First-principles data

## AlVSe4, two-dimensional (2D) nanosheet
PBEsol results
vacuum work function: 5.50 eV